We ran phonons at Γ and the response to a field (r2SCAN) on Cu2 Hg1 S3 Si1 Te1 (space group Cm) and found that its static permittivity, as AMSET was given it is 15.6 and its polar phonon's effective energy is 15 meV.